Task: estimate the LAK on r²SCAN geometries result for V-doped InGaZnO4 (R3m, 11.1% of Ga sites substituted, 1.4×10²¹ cm⁻³) (Ga/Zn layer-ordered crystal, periodic neutral dopants on Cs sites, pristine r2SCAN cell, no SOC) (remark: not checked against measurements; another form is close in energy, and other methods may prefer it; other states lie between the host-like edges).
Answer: computed energy gap between the highest occupied and lowest unoccupied bands of the doped cell on the k-point mesh 0.196 eV